We ran LAK on r²SCAN geometries on a metal with a share of the trapped electrons at an O vacancy holding one H (charge -1; with two electrons trapped on metals) in low-density amorphous InGaZnO4 (4.75 g/cm³) (remark: such values missed their lab check, which had only other elements; a learned potential made the glass; some sites may ionize in a larger cell; some sites aren't minima in HSE06; some sites include a lasting rearrangement of the glass; most sites are probably less stable than at charge +1) and found that its size of the quadrupole coupling C_Q of ¹¹⁵In (mean over the 11 sites where it's bonded to 4 O) is 232 MHz.